Simulation summary

When monoclinic Pt₄AlSi₃ (Pm, No. 6) is calculated with DFT-r2SCAN, the formation energy from the elements is -0.81 eV per atom.
We ran DFT-r2SCAN on rhombohedral NaBa₃SbO₆ (R3̄c, No. 167) and found that its depth of the in-gap state of the self-trapped hole is 1.74 eV and its STH binding energy is 0.554 eV.
We ran DFT-r2SCAN on the (110) surface of tetragonal Ti₄NiC₂ (I4/mmm, No. 139) and found that its WF is 3.98 eV.
When trigonal Ba₂As (P3̄m1, No. 164) is calculated with DFT-r2SCAN, the magnetic moment per atom is 0.00 μB per atom.
When monoclinic Na₃GdI₆ (C2, No. 5) is calculated with r2SCAN+rVV10, the formation energy from the elements is -1.51 eV per atom.
When the (110) surface of tetragonal Al₂GeSe (I4̄2d, No. 122) is calculated with DFT-r2SCAN (remark: on (110), next to Al and Ge), the r2SCAN final-state (FS) energy of H₂ split into neighbouring adsorbates is -0.96 eV.
We ran DFT-r2SCAN on orthorhombic Rb₂GeTeO₆ (Imma, No. 74) and found that its V/N is 14.0 Å^3/atom.
When Cu2CdGeTe4 (I-42m) is calculated with r2SCAN+rVV10, with faces that a learned potential relaxed and DFT didn't, the energy of formation of a 5 nm nanocrystal based on surface slabs optimised with an ML potential instead of DFT is -0.088 eV per atom.
When monoclinic Cu₂CdGeTeS₃ (Cm, No. 8) is calculated with the study of doping limits (r2SCAN, against HSE06's band edges), the n-type Fermi-level pinning position below the conduction band edge is 0.448 eV and the E_F − E_V at the p-type doping limit is 0.14 eV.
When orthorhombic K₂Mn₃F₈ (Cmmm, No. 65) is calculated with r2SCAN+U, the V/N is 14.6 Å^3/atom.
When rhombohedral BaNiIr₂ (R3m, No. 160) is calculated with DFT-r2SCAN, the elongation of the crystal's equilibrium form is 1, the flatness of the Wulff polyhedron is 1.52, the area fraction of the dominant facet family in the Wulff shape is 26 %, the Wulff-averaged surface energy is 1.351 J/m2, the energy of formation of a 5 nm nanocrystal is 0.040 eV per atom and the degree of sphericity of the equilibrium crystal habit is 0.93.
We ran RPBE on the (130) surface of orthorhombic Zr₄SiC₂ (Cmcm, No. 63) and found that its DFT (RPBE) adsorption energy for H* is -1.24 eV, its DFT (RPBE) adsorption energy for N* is -1.98 eV and its RPBE adsorption energy of H relative to that of N is 0.738 eV.
We ran r2SCAN+U on α-NaFeO2 (R-3m) and found that its mass density is 4.33 g/cc and its E_hull (compound itself excluded from the hull) is -53 meV atom⁻¹. In the lab, NaFeO2 (phase not stated) shows a density of 4.05 g/cm³.
We ran r2SCAN+U on the (12̄0) surface of triclinic Mg₄Mn₅Te₃O₁₈ (P1̄, No. 2) and found that its γ_surf is 1.12 J/m2.
When hydrogen in an interstitial position in monoclinic ordered TiGe₀.₂₅Si₀.₇₅ (P2₁/m, No. 11) is calculated with DFT-r2SCAN, the binding energy of a single interstitial H atom is -0.20 eV, the relaxation volume Ω_rel of an interstitial hydrogen atom is 1.0 Å³ and the difference in total cell magnetic moment (with minus without one interstitial H atom) is 0.00 μB.
We ran rev-vdW-DF2 on monoclinic SnH₄ (tin tetrahydride) (C2/c, No. 15) and found that its calculated band gap E_g is 4.90 eV.
We ran DFT-r2SCAN on orthorhombic Ho₃NiSi₂ (Pnma, No. 62) (remark: 4f moments left out; the magnetic order is undecided) and found that its maximum local magnetic moment is 0.08 μB, its J_s is 0.07 T and its abs((N_↑ − N_↓)/(N_↑ + N_↓)) at E_F is 7 %.
When hexagonal YRh₃ (P6₃/mmc, No. 194) is calculated with r2SCAN+rVV10, the magnetic moment per atom is 0.00 μB per atom.
When tetragonal CaPt₄Ga₂ (P4₂/mnm, No. 136) is calculated with DFT-r2SCAN, the mass density is 13.24 g/cc, the E_hull (compound itself excluded from the hull) is 29 meV atom⁻¹, the cohesive energy is 5.18 eV per atom and the D(E_F) is 0.37 per eV per atom.
When monoclinic Na₂Pb(C₂O₄)₂ (C2/c, No. 15) is calculated with DFT-r2SCAN, the mass density is 3.84 g/cc, the E_hull (compound itself excluded from the hull) is 46 meV atom⁻¹ and the cohesive energy is 5.36 eV per atom.
When rhombohedral ErAuAl₄Si₂ (R3̄m, No. 166) is calculated with DFT-r2SCAN, the mass density is 5.73 g/cc, the E_hull (compound itself excluded from the hull) is -5 meV atom⁻¹ and the D(E_F) is 0.19 per eV per atom.
We ran DFT-r2SCAN on the (110) surface of cubic Sc₃Pd₄In (Im3̄m, No. 229) and found that its γ_surf is 1.12 J/m2.
We ran DFT-r2SCAN on the (112̄0) surface of D019 Fe₃Sn (P6₃/mmc, No. 194) and found that its WF is 4.15 eV.
When rhombohedral LiBe₄P₃ (R3̄m, No. 166) is calculated with DFT-r2SCAN, the mass density is 2.12 g/cc, the E_hull (compound itself excluded from the hull) is 15 meV atom⁻¹ and the cohesive energy is 3.81 eV per atom.